Calculated properties

Al5N4Sb (I-4m2); HSE06 hybrid DFT; calculated energy gap 0.00 eV
F2N2Zn (C2/m), at a pressure of 1 GPa; r²SCANh; calculated energy gap 6.72 eV
hcp metallic silver, under +4.5% shear between [0001] and [11-20]; HSE12s; calculated energy gap 0.00 eV; vs lab value: unstrained Ag (phase not stated): band gap = 0 eV (a metal, no gap)
MgO2Sn (I4mm), (100)-plane biaxial strain: +1%, cell clamped out of plane; MS2; calculated energy gap 2.03 eV
Ag2LaSn2Sr (P-3m1), same cell size and shape as SrLaAg2Ge2; HISS+SOC; calculated energy gap 0.00 eV
As6BGa5 (Pmm2); HSE06 hybrid DFT; calculated energy gap 1.40 eV
AgAuCa2 (P4/mmm); r²SCAN+SOC; calculated energy gap 0.00 eV
Ge2RhSi3Zr3 (P-62m); r2SCAN meta-GGA; calculated energy gap 0.00 eV